amorphous SiO2 with 4.1 OH per nm², reaction MoOF4 → MoOF3* + F* (opening one of the surface's Si-O bonds), 1.45 nm² cell | optB88-vdW//r2SCAN+rVV10 (remark: r2SCAN+rVV10 missed its lab check on barriers; one patch of a glass that a learned potential made; the slab has a lower form) | ΔE‡ (from the adsorbed state): 0.75 eV | energy of the transition state with respect to the separated reactants: -0.23 eV
H:Si(110) surface, reaction GeH3SiH3(g) + H* → SiH3* + GeH4(g) (exchange with a surface group; the molecule's Si atom gives one of its own H atoms to the leaving group, and takes the surface's) at a surface Si atom, cell area 1.25 nm² | rev-vdW-DF2//r2SCAN+rVV10 (remark: not checked against measurements) | transition-state energy above the adsorbed reactants: 1.81 eV | barrier height measured from the separated reactants: 1.55 eV | back-reaction barrier from the surface-bound products: 1.82 eV | overall barrier height including desorption, max(E_j − E_i) over all states i and later states j: 1.81 eV